DFT results

According to r²SCAN+rVV10, C10H16Cl4N6Pd (#2) has a number of electrons in occupied 1s states per H atom of 0.5, a centre of gravity of the occupied H 1s states with respect to the top of the valence band of -7.12 eV, a number of electrons in occupied 3p states per Cl atom of 5.5 and a centre of gravity of the occupied Cl 3p states with respect to the top of the valence band of -2.67 eV. At the r²SCAN level, Y4Ni11In20 (#12) shows a number of electrons in occupied 4d states per Y atom of 2.3, a centroid of the occupied Y 4d PDOS (EF = 0) of -2.36 eV, a number of electrons in occupied 3d states per Ni atom of 8.9, a centroid of the occupied Ni 3d PDOS (EF = 0) of -1.65 eV, a number of electrons in occupied 5s states per In atom of 1.1 and a centroid of the occupied In 5s PDOS (EF = 0) of -5.94 eV. At the r²SCAN level, TiVRhIn (#216) shows a number of electrons in occupied 5s states per In atom of 1.2, a centre of gravity of the occupied In 5s states with respect to the top of the valence band of -7.09 eV, a number of electrons in occupied 5p states per In atom of 2.6 and a centre of gravity of the occupied In 5p states with respect to the top of the valence band of -3.39 eV. According to r²SCAN+rVV10, Cs2Pm2US6 (C2/m) has a number of electrons in occupied 5p states per Cs atom of 6.0, a centre of gravity of the occupied Cs 5p states with respect to the top of the valence band of -8.87 eV, a number of electrons in occupied 5d states per Pm atom of 1.8, a number of electrons in occupied 6d states per U atom of 2.3, a number of electrons in occupied 5f states per U atom of 2.9 and a centre of gravity of the occupied U 5f states with respect to the top of the valence band of -0.72 eV. According to r²SCAN, BaFeRuAs2 (#119) has a number of electrons in occupied 4s states per As atom of 1.7, a centroid of the occupied As 4s PDOS (EF = 0) of -11.64 eV, a number of electrons in occupied 4p states per As atom of 4.0 and a centroid of the occupied As 4p PDOS (EF = 0) of -3.81 eV. At the r²SCAN level, ScZr3C2Te2 (#156) shows a number of electrons in occupied 3d states per Sc atom of 1.8, a number of electrons in occupied 4d states per Zr atom of 3.0, a number of electrons in occupied 2p states per C atom of 3.4, a centroid of the occupied C 2p PDOS (EF = 0) of -2.91 eV, a number of electrons in occupied 5s states per Te atom of 1.7 and a centroid of the occupied Te 5s PDOS (EF = 0) of -12.15 eV. At the r²SCAN level, CeCu2Zn3 (#191) shows a number of electrons in occupied 5d states per Ce atom of 3.0, a centroid of the occupied Ce 5d PDOS (EF = 0) of -2.10 eV, a number of electrons in occupied 4f states per Ce atom of 1.1, a centroid of the occupied Ce 4f PDOS (EF = 0) of -0.35 eV, a number of electrons in occupied 3d states per Cu atom of 9.7 and a centroid of the occupied Cu 3d PDOS (EF = 0) of -3.23 eV. At the r²SCAN level, hexagonal delafossite copper scandium oxide shows a number of electrons in occupied 3d states per Cu atom of 9.6, a centre of gravity of the occupied Cu 3d states with respect to the top of the valence band of -1.24 eV, a number of electrons in occupied 3d states per Sc atom of 1.2, a centre of gravity of the occupied Sc 3d states with respect to the top of the valence band of -4.32 eV, a number of electrons in occupied 2p states per O atom of 5.1 and a centre of gravity of the occupied O 2p states with respect to the top of the valence band of -4.20 eV. At the r²SCAN+rVV10 level, K2RuBr6 (#12) shows a number of electrons in occupied 3p states per K atom of 6.0, a centre of gravity of the occupied K 3p states with respect to the top of the valence band of -12.85 eV, a number of electrons in occupied 4d states per Ru atom of 6.5, a centre of gravity of the occupied Ru 4d states with respect to the top of the valence band of -3.15 eV, a number of electrons in occupied 4p states per Br atom of 5.4 and a centre of gravity of the occupied Br 4p states with respect to the top of the valence band of -2.29 eV. According to r²SCAN+U, Cs2NaPuCl6 (#87) has a number of electrons in occupied 5p states per Cs atom of 6.0, a centre of gravity of the occupied Cs 5p states with respect to the top of the valence band of -7.70 eV, a number of electrons in occupied 6d states per Pu atom of 1.9, a number of electrons in occupied 5f states per Pu atom of 5.2, a centre of gravity of the occupied Pu 5f states with respect to the top of the valence band of -0.54 eV and a number of electrons in occupied 3p states per Cl atom of 5.6. At the r²SCAN level, Sr4CeHfO8 (#10) shows a number of electrons in occupied 5d states per Ce atom of 1.5, a centre of gravity of the occupied Ce 5d states with respect to the top of the valence band of -2.02 eV, a number of electrons in occupied 4f states per Ce atom of 0.9, a centre of gravity of the occupied Ce 4f states with respect to the top of the valence band of -0.74 eV, a number of electrons in occupied 5d states per Hf atom of 1.7 and a centre of gravity of the occupied Hf 5d states with respect to the top of the valence band of -2.46 eV. According to r²SCAN, MgGa (#88) has a number of electrons in occupied 4s states per Ga atom of 1.3, a centroid of the occupied Ga 4s PDOS (EF = 0) of -6.49 eV, a number of electrons in occupied 4p states per Ga atom of 2.9 and a centroid of the occupied Ga 4p PDOS (EF = 0) of -3.12 eV. At the r²SCAN+rVV10 level, Ge2Br3F (#12) shows a number of electrons in occupied 4s states per Ge atom of 1.9, a centre of gravity of the occupied Ge 4s states with respect to the top of the valence band of -5.75 eV, a number of electrons in occupied 4p states per Ge atom of 1.3, a centre of gravity of the occupied Ge 4p states with respect to the top of the valence band of -3.09 eV, a number of electrons in occupied 4p states per Br atom of 5.3 and a centre of gravity of the occupied Br 4p states with respect to the top of the valence band of -2.08 eV. At the r²SCAN level, Li2PdSb (#216) shows a number of electrons in occupied 4d states per Pd atom of 9.5, a centroid of the occupied Pd 4d PDOS (EF = 0) of -3.04 eV, a number of electrons in occupied 5s states per Sb atom of 1.6, a centroid of the occupied Sb 5s PDOS (EF = 0) of -9.85 eV, a number of electrons in occupied 5p states per Sb atom of 4.1 and a centroid of the occupied Sb 5p PDOS (EF = 0) of -3.10 eV. At the r²SCAN level, Li2Zr2Pt2GaAl (P-4m2) shows a number of electrons in occupied 4d states per Zr atom of 3.2, a centre of gravity of the occupied Zr 4d states with respect to the top of the valence band of -1.94 eV, a number of electrons in occupied 5d states per Pt atom of 8.8, a centre of gravity of the occupied Pt 5d states with respect to the top of the valence band of -3.65 eV, a number of electrons in occupied 4s states per Ga atom of 1.2 and a centre of gravity of the occupied Ga 4s states with respect to the top of the valence band of -6.42 eV. According to r²SCAN+rVV10, Sr6Sn2NF (Fm-3m) has a number of electrons in occupied 2p states per F atom of 5.8 and a centre of gravity of the occupied F 2p states with respect to the top of the valence band of -8.14 eV. According to r²SCAN, Zr2Co2Ge (#15) has a number of electrons in occupied 4d states per Zr atom of 3.1, a centroid of the occupied Zr 4d PDOS (EF = 0) of -2.31 eV, a number of electrons in occupied 3d states per Co atom of 7.9, a centroid of the occupied Co 3d PDOS (EF = 0) of -2.22 eV, a number of electrons in occupied 4s states per Ge atom of 1.4 and a centroid of the occupied Ge 4s PDOS (EF = 0) of -9.58 eV. At the r²SCAN level, Mo5Pt3 (Cmmm) shows a number of electrons in occupied 4d states per Mo atom of 5.2, a centroid of the occupied Mo 4d PDOS (EF = 0) of -2.73 eV, a number of electrons in occupied 5d states per Pt atom of 8.8 and a centroid of the occupied Pt 5d PDOS (EF = 0) of -4.34 eV. At the r²SCAN level, Ca2MoN3 (C2/c) shows a number of electrons in occupied 4d states per Mo atom of 4.1, a centroid of the occupied Mo 4d PDOS (EF = 0) of -4.97 eV, a number of electrons in occupied 2p states per N atom of 4.3 and a centroid of the occupied N 2p PDOS (EF = 0) of -3.96 eV. According to r²SCAN, Sr(AsF6)F (#2) has a number of electrons in occupied 4s states per As atom of 0.6, a centre of gravity of the occupied As 4s states with respect to the top of the valence band of -9.45 eV, a number of electrons in occupied 4p states per As atom of 0.9, a centre of gravity of the occupied As 4p states with respect to the top of the valence band of -5.72 eV, a number of electrons in occupied 2p states per F atom of 5.6 and a centre of gravity of the occupied F 2p states with respect to the top of the valence band of -2.50 eV. According to r²SCAN, LaAu9Zn3 (#12) has a number of electrons in occupied 3d states per Zn atom of 10 and a centroid of the occupied Zn 3d PDOS (EF = 0) of -7.80 eV. According to r²SCAN, LaMg9Ag3 (#12) has a number of electrons in occupied 5d states per La atom of 3.2, a centroid of the occupied La 5d PDOS (EF = 0) of -1.16 eV, a number of electrons in occupied 4f states per La atom of 0.1, a centroid of the occupied La 4f PDOS (EF = 0) of -0.94 eV, a number of electrons in occupied 4d states per Ag atom of 9.9 and a centroid of the occupied Ag 4d PDOS (EF = 0) of -5.19 eV. According to r²SCAN, TiAlGe (#63) has a number of electrons in occupied 3d states per Ti atom of 3.1, a centroid of the occupied Ti 3d PDOS (EF = 0) of -1.88 eV, a number of electrons in occupied 3p states per Al atom of 2.2, a centroid of the occupied Al 3p PDOS (EF = 0) of -3.95 eV, a number of electrons in occupied 4s states per Ge atom of 1.4 and a centroid of the occupied Ge 4s PDOS (EF = 0) of -8.94 eV. According to r²SCAN+rVV10, Sn2PO4 (C2) has a number of electrons in occupied 2p states per O atom of 5.0 and a centroid of the occupied O 2p PDOS (EF = 0) of -5.61 eV. At the r²SCAN level, Y6C3S (#11) shows a number of electrons in occupied 4d states per Y atom of 1.9, a centroid of the occupied Y 4d PDOS (EF = 0) of -2.56 eV, a number of electrons in occupied 2p states per C atom of 3.4, a centroid of the occupied C 2p PDOS (EF = 0) of -2.09 eV, a number of electrons in occupied 3p states per S atom of 4.7 and a centroid of the occupied S 3p PDOS (EF = 0) of -5.00 eV. At the r²SCAN+U level, Y3Fe4CmO12 (#6) shows a number of electrons in occupied 4d states per Y atom of 1.2, a centre of gravity of the occupied Y 4d states with respect to the top of the valence band of -3.23 eV, a number of electrons in occupied 3d states per Fe atom of 5.7, a centre of gravity of the occupied Fe 3d states with respect to the top of the valence band of -5.63 eV, a per-atom curium 6d orbital population (occupied states) of 1.2 and an occupied Cm 6d band center relative to the VBM of -3.33 eV. According to r²SCAN, TaNb6Mo5 (#65) has a number of electrons in occupied 5d states per Ta atom of 3.9, a centroid of the occupied Ta 5d PDOS (EF = 0) of -1.80 eV, a number of electrons in occupied 4d states per Nb atom of 4.2, a centroid of the occupied Nb 4d PDOS (EF = 0) of -2.00 eV, a number of electrons in occupied 4d states per Mo atom of 5.3 and a centroid of the occupied Mo 4d PDOS (EF = 0) of -1.93 eV. According to r²SCAN, RuPtCuSi (#216) has a number of electrons in occupied 3p states per Si atom of 2.8 and a centroid of the occupied Si 3p PDOS (EF = 0) of -5.21 eV. At the r²SCAN level, Zr5Si2Bi2 (#64) shows a number of electrons in occupied 6p states per Bi atom of 3.6 and a centroid of the occupied Bi 6p PDOS (EF = 0) of -3.16 eV. According to r²SCAN, CeRu4Sn6 (I-42m) has a number of electrons in occupied 5d states per Ce atom of 2.2, a centroid of the occupied Ce 5d PDOS (EF = 0) of -2.37 eV, a number of electrons in occupied 4f states per Ce atom of 1.1, a centroid of the occupied Ce 4f PDOS (EF = 0) of -0.50 eV, a number of electrons in occupied 4d states per Ru atom of 7.6 and a centroid of the occupied Ru 4d PDOS (EF = 0) of -1.97 eV. According to r²SCAN, ordered Hf0.75Zr0.25O2 (#1) has a number of electrons in occupied 5d states per Hf atom of 1.6, a centre of gravity of the occupied Hf 5d states with respect to the top of the valence band of -3.42 eV, a number of electrons in occupied 4d states per Zr atom of 1.7, a centre of gravity of the occupied Zr 4d states with respect to the top of the valence band of -3.37 eV, a number of electrons in occupied 2p states per O atom of 4.9 and a centre of gravity of the occupied O 2p states with respect to the top of the valence band of -2.38 eV. According to r²SCAN, LiH2C5O4 (#2) has a number of electrons in occupied 1s states per H atom of 0.6, a centre of gravity of the occupied H 1s states with respect to the top of the valence band of -6.29 eV, a number of electrons in occupied 2p states per C atom of 2.4, a centre of gravity of the occupied C 2p states with respect to the top of the valence band of -4.84 eV, a number of electrons in occupied 2p states per O atom of 4.7 and a centre of gravity of the occupied O 2p states with respect to the top of the valence band of -3.02 eV.